Within r²SCAN, ScAlTiO5 [P21/c] is found to have an energy relative to competing phases of 55 meV/atom and an energy of cohesion of 6.75 eV/atom.